Calculated properties

| Crystal | Space group | System | Theory | Remark | Result |
|---|---|---|---|---|---|
| amorphous phase of In-Ga-Zn-O with 3:2:1 cation stoichiometry | - | O atom (bonded to 2 In and 1 Ga; 2.62 Å from the defect) at interstitial H (charge -1; as a hydroxyl; nearest metals Ga at 2.3 Å, In at 2.5 Å, Ga at 2.5 Å, In at 2.6 Å and In at 2.9 Å) | DFT (r2SCAN) | such values missed their lab check; a learned potential made the glass; metals trap two of the electrons, and in HSE06 such forms are almost never as stable as charge +1; includes a lasting rearrangement of the glass | ¹⁷O C_Q 4.95 MHz; quadrupolar asymmetry 0.54 |
| α-Al2O3 | - | (C_Al–Y_Al) defect complex, charge -1, C1 symmetry | DFT (r2SCAN) | the structure may be metastable in r2SCAN | average C–O bond length over 2 bonds to the defect C 1.476 Å; net μ_spin 0 Bohr magnetons |
| the reaction HCHO* → CH2* + O* on Ru(0001) precovered with 1.3 dmpd per nm² | - | 1.59 nm² cell, dmpd: 2,4-dimethylpentadienyl | harmonic transition-state theory on rev-vdW-DF2 | this method missed its lab check on clean surfaces' barriers; any barrier to entering the layer is left out | log10 of the probability of reaction per impinging gas molecule at 300 °C, provided the layer does not block it -0.6 |
| lone Cu adatom at a square-microfaceted A step on Re(0001) | - | - | transition-state theory on RPBE with r²SCAN+rVV10's prefactor | the same calculation in r2SCAN+rVV10 missed its lab check on barriers; only a scale, as the barrier is under 3 kT | rate constant k(400 °C) per path for terrace hops 1.7e+11 s⁻¹ |
| (110) CoF2 | - | reaction Co(acac)* + F* + Sn(acac)2(g) → Co(acac)2* + SnF(acac)(g) at a top Co atom (originally bonded to 5 F), 1.25 nm² cell | rev-vdW-DF2//r²SCAN+rVV10 | not checked against measurements; crowded by its periodic images; its electronic state is in doubt | ΔE_uptake of the ligand 0.29 eV |
| zirconium at the [1-10] tilt Σ11 (113) symmetric coincidence-site-lattice grain boundary in FCC Al | - | one solute atom per 0.93 nm² | RPBE | only its sign in r2SCAN was checked against measurements; may depend on the cell's size | Rice-Wang change in work of separation per solute atom, solute at its most stable site on either fracture surface (negative if embrittling) 0.39 eV |
| amorphous phase of In-Ga-Zn-O with 1:3:6 cation stoichiometry | - | Ga atom (with a share of the trapped electrons; neighbours O at 1.86, 1.90, 1.99 and 2.11 Å; nearest metal In at 2.65 Å; 3.57 Å from the defect) at interstitial H (charge -1; as a hydroxyl; nearest metals Zn at 2.6 Å, Zn at 2.6 Å, Zn at 2.6 Å, Ga at 2.7 Å and Zn at 2.7 Å) | r²SCAN ΔSCF | not checked against measurements; a learned potential made the glass; metals trap two of the electrons, and in HSE06 such forms are almost never as stable as charge +1; includes a lasting rearrangement of the glass; without the cell's charged background, about 0.2 eV higher per unit of positive charge | ΔBE(Ga 2p) relative to the Ga mean in the defect-free film -0.50 eV |
| a layer of atomic N on the Co/Si-terminated CoSi(100) surface | - | 10.3 N atoms/nm² | rev-vdW-DF2 | this method missed its lab check on pure metals; the clean slab may be magnetic; metastable, as a structure with another adatom moved lies over 1 eV lower | average adsorption energy per N atom relative to NH3(g) − 3/2 H2(g), negative if exothermic 1.06 eV |
| gaseous GaMe2(OH) | - | name: hydroxodimethylgallium | binary-encounter-Bethe (BEB) theory on G0W0 levels//ωB97X-D3(BJ) | not checked against measurements | electron kinetic energy at the ionisation cross-section peak (E_peak) 80 eV |
| amorphous Ru37Ta37N26 with one added V atom | - | relaxed from the largest voids, mean over sites | RPBE on r²SCAN geometries | not checked against measurements; a learned potential made the glass | insertion energy relative to bulk V -0.10 eV |
| R3m InGaZnO4 with 6.25% of the O atoms replaced by Br (3.1×10²¹ cm⁻³) | - | crystal with Ga and Zn in separate layers, periodic array of neutral dopants, site beside 1 Ga and 3 Zn, at the undoped r2SCAN lattice, site symmetry 3m, no spin-orbit coupling | TASK on r²SCAN geometries | not checked against measurements; the structure may be peculiar to so small a cell | shift of the valence band maximum on doping, referenced to the host atomic cores -0.374 eV; unfolded spectral weight of the valence band maximum 70 %; Br share of the VB edge 8.7 %; shift of the conduction band minimum on doping, referenced to the host atomic cores -0.300 eV; band-unfolding weight of the CBM state 87 %; fraction of the conduction band edge state on bromine 1.4 % |
| amorphous SiO2 with 4.1 × 10¹⁴ F atoms/cm² | - | etch step (*O)SiF3 + ClF3(g) → *OClF2 + SiF4(g) (ClF3 breaking the last Si-O back bond; once the site has reacted with 2 HF), at the Si that starts bonded to F at 1.56, F at 1.57, F at 1.57 and O at 1.60 Å, whose 1.60 Å bond breaks, 1.45 nm² cell | RPBE//r²SCAN+rVV10 | not checked against measurements; a better way to the gas may need less; one patch of a glass that a learned potential made; one site of one small amorphous model; the surface is metastable, as it has a lower form | E_des of the gaseous product -0.15 eV |
| amorphous ternary oxide containing indium and gallium in a mole ratio of 3 to 1 | - | O atom (bonded to 2 In and 1 Ga; 2.34 Å from the defect) at interstitial H (charge -1; as H on metal; nearest metals Ga at 1.6 Å, Ga at 2.9 Å, In at 2.9 Å, In at 3.0 Å and Ga at 3.2 Å) | DFT (r2SCAN) | such values missed their lab check; a learned potential made the glass; usually not the lowest form at this charge | ¹⁷O C_Q 6.31 MHz; quadrupolar asymmetry 0.33 |
| W | Im-3m | ordered alloy with Au on 1 of 16 W sites, neutral W15Au cell of symmetry Pm-3m, in tension along [100], other stresses relaxed | DFT (r2SCAN) | - | [010] lateral strain at a longitudinal tensile strain of 1% -0.3 %; [010] lateral strain at a longitudinal tensile strain of 2.5% -0.8 %; [010] lateral strain at a longitudinal tensile strain of 5% -1.5 %; [010] lateral strain at a longitudinal tensile strain of 7.5% -2.3 %; [010] lateral strain at a longitudinal tensile strain of 10% -3.2 %; [010] lateral strain at a longitudinal tensile strain of 12.5% -4.1 % |
| reconstructed clean C54-TiSi2(001) after adsorption of 0.6 F per nm² | - | 1.57 nm² cell | RPBE//r²SCAN+rVV10 | a rebuilt layer, which a real surface needn't reach | surface work function 4.34 eV; shift in work function (ΔΦ) caused by the surface modification 0.05 eV |
| reaction ScCp3(g) + 5/4 SiH3Cl(g) → ScSi(s) + 3 CpH(g) + 1/4 SiHCl3(g) + 1/2 HCl(g) | - | - | rev-vdW-DF2 | this method missed its lab check, putting depositions too far uphill | electronic energy of reaction 1.71 eV; reaction free energy at 200 °C with each gas at 1 bar 0.66 eV; reaction free energy at 300 °C with each gas at 1 bar 0.42 eV; reaction free energy at 400 °C with each gas at 1 bar 0.20 eV |
| tetragonal Ta4N5 | No. 87 | C at a vacancy trap on the Ta sublattice, C next to 1 N, host N displaced off the lattice sites | RPBE on rescaled r²SCAN geometries | not checked against measurements; a site further from the vacancy may bind it more | interstitial C–vacancy binding energy without zero-point correction (positive = attractive) 0.28 eV; Eb(C–vacancy) for interstitial C (positive = bound, incl. r²SCAN ZPE) 0.27 eV |
| Co(acac)3 adsorbed on Si-terminated CoSi2(111) precovered with 16.1 Si per nm² | - | 1.49 nm² cell, acac: acetylacetonate | r²SCAN+rVV10//rev-vdW-DF2 | the same calculation in rev-vdW-DF2 missed its lab check on clean surfaces; it binds differently on the clean surface | change in E_ads with respect to the pristine surface (positive = less strongly bound) -1.01 eV |
| cubic BN | No. 216 | vanadium on the B site, charge +2, atom: N with 3 B at 1.59 Å and 1 V at 1.75 Å, 1.7 Å from the defect | DFT (r2SCAN) | - | ground-state partial charge on nitrogen from Bader analysis -1.81 e; Δq_Bader(N) relative to the pristine bulk 0.38 e |
| a CuInP2S6-type monolayer of CuGaP2Se6 in its polar form | - | the polar form is taken with its dipole pointing up, doped by two symmetric gates, carriers at 300 K, atoms held fixed, steps are vacuum above minus below, each extrapolated to the plane midway between the outermost atoms | DFT (PBEsol) | not checked against measurements | potential step ΔV at 10×10¹³ cm⁻² hole doping 339.3 mV; potential step ΔV at 3×10¹³ cm⁻² hole doping 346.0 mV; potential step ΔV at 1×10¹³ cm⁻² hole doping 339.7 mV; built-in potential step without free carriers 331.7 mV; electrostatic potential jump at a sheet electron density of 1×10¹³ cm⁻² 323.0 mV; electrostatic potential jump at a sheet electron density of 3×10¹³ cm⁻² 309.1 mV |
| dissociation of adsorbed Al(CH3CH(CH2)CH3)2Cl into adsorbed Al(CH3CH(CH2)CH3)Cl and CH3CH(CH2)CH3 on Al-terminated Ni2Al3(10-11) | - | - | r²SCAN+rVV10//rev-vdW-DF2 | the same calculation in rev-vdW-DF2 missed its lab check | ETS − EIS, with the adsorbed reactant as initial state 0.42 eV; transition-state energy referenced to the vapour-phase reactant -1.66 eV |
| fourth intermediate in the aqueous oxidation of the Si-H bond of SiH(NH2)2-H (a cluster model of hydrogen-rich nitride or polysilazane) by H2O2 | - | 3 further explicit waters, etchant at 1 mol/L, multistep oxidation; at this point: adduct | ωB97M-V/SMD//B3LYP-D4 | - | Wiberg bond index of the Si–H bond to the leaving group 0.76; q_IAO(central Si) 1.26 e; IAO charge on the leaving H -0.27 e |
| beta-Ga2O3 | C2/m | Li on Ga's site next to a vacancy of O, charge -1, spin 1/2, on the O site with 3 Ga at a mean 1.91 Å and the Ga site with 6 O at a mean 2.00 Å, about C1 symmetry, nucleus: O with 3 Ga at 1.84 to 1.94 Å, 1.86 Å from the atom with the most spin | DD-PBE0 on HSE06 geometries | this charge is never the stable one | a_iso(¹⁷O) -57.7 MHz; anisotropic part b of the ¹⁷O hyperfine interaction (A∥ = a_iso + 2b) -11.8 MHz; ¹⁷O nuclear quadrupole coupling e²Qq/h 6.66 MHz; net spin within the atom's Voronoi cell 0.071 electrons |
| diamond (C) | - | (Be_C–O_C) defect complex, in its lowest form at each charge | DD-r²SCAN | - | Ω_rel at q = 0 4.1 Å3; strain derivative of the formation energy in charge state 0 under tensile biaxial strain in the (001) plane -213 meV/%; dE_f/dε for uniaxial stress ∥ [110] (ε > 0 in tension, q = 0, min. over orientations) -128 meV/%; strain derivative of the defect formation energy for uniaxial stress along [110] (tensile strain positive), charge state 0, maximum over defect orientations -83 meV/% |